Simulation summary

We ran r2SCAN+rVV10 on a small hole polaron in CaTe2 [#205] and found that its trapping energy is 0.04 eV, its Et − Ev is 0.32 eV, its distortion energy E_dist is 0.28 eV and its hopping barrier is 0.03 eV.